First-principles data

Compound & Space group & Case & Method & Result \\
\hline
VSeBr & P2$_{1}$/m, No. 11 & P = 4 GPa & HSE06+D3 & unit cell dimension a 5.834 angstrom; b-axis lattice constant 3.570 angstrom; c 6.014 angstrom; mass density 5.563 g cm⁻³; average nearest-neighbor distance ⟨d$_{NN}$⟩ 2.455 angstrom; smallest first-neighbour distance of selenium 2.381 angstrom \\
Cd4ZnS4Te & Imm2 & - & HSE06 & cell volume per atom 26.0 A^3/atom \\